Calculations on double perovskite La2MgRhO6 with r2SCAN yield an electrons per atom (filled shells, O 2p) of 4.9 and a band centre from the valence band top (filled shells, O 2p) of -3.13 eV.

With r2SCAN, we obtain for PbZnSiO4 in Pna21 an electrons per atom (filled shells, Pb 6s) of 1.8, a band centre from the valence band top (filled shells, Pb 6s) of -5.25 eV, an electrons per atom (filled shells, Pb 6p) of 0.9, a band centre from the valence band top (filled shells, Pb 6p) of -2.87 eV, an electrons per atom (filled shells, Zn 3d) of 9.9 and a band centre from the valence band top (filled shells, Zn 3d) of -4.37 eV.

With r2SCAN, we obtain for TiRh6Ir in Fm-3m an electrons per atom (filled shells, Ti 3d) of 2.7, a band centre from the Fermi level (filled shells, Ti 3d) of -2.76 eV, an electrons per atom (filled shells, Rh 4d) of 8.2, a band centre from the Fermi level (filled shells, Rh 4d) of -3.12 eV, an electrons per atom (filled shells, Ir 5d) of 7.8 and a band centre from the Fermi level (filled shells, Ir 5d) of -3.60 eV.

With r2SCAN, we obtain for La2ZrN2S2 in I4/mmm an electrons per atom (filled shells, N 2p) of 4.1, a band centre from the valence band top (filled shells, N 2p) of -2.33 eV, an electrons per atom (filled shells, S 3p) of 4.7 and a band centre from the valence band top (filled shells, S 3p) of -2.94 eV.

Calculations on saltonseaite (K3NaMnCl6) in R-3c with r²SCAN+U+rVV10 yield an electrons per atom (filled shells, K 3p) of 6.0, a band centre from the valence band top (filled shells, K 3p) of -12.04 eV, an electrons per atom (filled shells, Mn 3d) of 5.2, a band centre from the valence band top (filled shells, Mn 3d) of -2.64 eV, an electrons per atom (filled shells, Cl 3p) of 5.7 and a band centre from the valence band top (filled shells, Cl 3p) of -1.96 eV.

Calculations on rock salt DyS with r2SCAN yield an electrons per atom (filled shells, Dy 5d) of 2.3, an electrons per atom (filled shells, S 3p) of 4.6 and a band centre from the Fermi level (filled shells, S 3p) of -5.63 eV.

With r²SCAN+rVV10, we obtain for SnTaS4 in C2/m an electrons per atom (filled shells, Sn 5s) of 1.4, a band centre from the Fermi level (filled shells, Sn 5s) of -7.56 eV, an electrons per atom (filled shells, Sn 5p) of 1.9, an electrons per atom (filled shells, Ta 5d) of 3.5, an electrons per atom (filled shells, S 3p) of 4.5 and a band centre from the Fermi level (filled shells, S 3p) of -3.48 eV.

With r2SCAN, we obtain for BiScO3 in Pnma an electrons per atom (filled shells, Bi 6s) of 1.7, a band centre from the valence band top (filled shells, Bi 6s) of -7.97 eV, an electrons per atom (filled shells, Bi 6p) of 1.4, a band centre from the valence band top (filled shells, Bi 6p) of -3.21 eV, an electrons per atom (filled shells, Sc 3d) of 1.2 and a band centre from the valence band top (filled shells, Sc 3d) of -2.66 eV.